Calculated properties

* hexagonal CaUF6 [P-6m2]: r2SCAN mean atomic volume 12.5 Å^3/atom